Calculated properties

Q: What does r2SCAN meta-GGA give for interfacial Ni in the Mo(110)/Si3N4(0001) coincidence interface (beta polymorph of Si3N4) (substituting for Mo 1.0 Å from the interface plane, one solute atom per 1.05 nm², matched at 15:2 surface cells, rotated by 19.5°, Si3N4 strained by 3.6% and 1.5%) (remark: not checked against measurements; an idealized interface, with no sites tried inside the Si3N4)?
A: The energy of the segregated solute minus that of the solute on a substitutional site in bulk Mo is -0.64 eV.

Task: estimate the r2SCAN meta-GGA result for tungsten at the coincidence-lattice interface of molybdenum (110) with the nitrogen-terminated (0001) face of WC-type TaN (substituting on the most compressed Mo site, one solute atom per 1.05 nm², matched at 15:14 surface cells, rotated by 0.4°, TaN strained by 1.4% and -0.7%) (remark: not checked against measurements; an idealized interface, with no sites tried inside the TaN).
Answer: energy of the segregated solute minus that of the solute on a substitutional site in bulk Mo 0.17 eV

Task: estimate the r2SCAN meta-GGA result for Sn impurity at the bcc-Mo Σ11(332)[1-10] STGB (substituting for Mo 0.7 Å from the boundary plane, one solute atom per 0.93 nm²) (remark: this method missed its lab check).
Answer: energy of the segregated solute minus that of the solute on a substitutional site in bulk Mo -0.40 eV

Task: estimate the DFT (PBEsol) result for Ti-segregated Mo(001)/TiN(001) coincidence interface (one solute atom per 0.79 nm², matched at 8:9 surface cells, rotated by 45°, TiN strained by -0.7% and -0.7%) (remark: not checked against measurements; an idealized interface, with no sites tried inside the TiN).
Answer: E_seg at the most favorable segregation site, relative to a substitutional site in bulk Mo (negative if bound) -0.22 eV

Task: estimate the r2SCAN meta-GGA result for interfacial Cu in Mo(110)/bcc Ta(110) matched in a coincidence cell (substituting for Mo 1.3 Å from the interface plane, one solute atom per 0.63 nm², matched at 9:8 surface cells, rotated by 19.5°, Ta strained by 1.1% and 1.1%) (remark: not checked against measurements; an idealized interface, with no sites tried inside the Ta; an atom of the conductor has entered the other material).
Answer: energy of the segregated solute minus that of the solute on a substitutional site in bulk Mo 0.21 eV

Task: estimate the r2SCAN meta-GGA result for In at the Mo/α-Al2O3 coincidence phase boundary, (110) plane of Mo against the Al-terminated (0001) plane of α-Al2O3 (substituting on the most compressed Mo site, one solute atom per 0.77 nm², matched at 11:4 surface cells, rotated by 7.1°, Al2O3 strained by 2.4% and -3.9%) (remark: not checked against measurements; an idealized interface, with no sites tried inside the Al2O3; the cell's two interfaces act on each other across the thin layer).
Answer: energy of the segregated solute minus that of the solute on a substitutional site in bulk Mo 0.36 eV

Q: What does r2SCAN meta-GGA give for F at the coincidence interface of Mo(110) with Ru(0001) (one solute atom per 1.05 nm², matched at 15:16 surface cells, rotated by 24.7°, Ru strained by 3% and 0.9%) (remark: not checked against measurements; an idealized interface, with no sites tried inside the Ru)?
A: The E_seg at the most favorable segregation site, relative to a substitutional site in bulk Mo (negative if bound) is -1.46 eV.

Task: estimate the r2SCAN meta-GGA result for Ti at the coincidence boundary between Mo (110) and hexagonal wurtzite AlN (000-1) terminated by N (substituting on the most open Mo site, one solute atom per 0.84 nm², matched at 6:5 surface cells, rotated by 19.5°, AlN strained by 1.4% and -0.6%) (remark: not checked against measurements; an idealized interface, with no sites tried inside the AlN).
Answer: energy of the segregated solute minus that of the solute on a substitutional site in bulk Mo 0.14 eV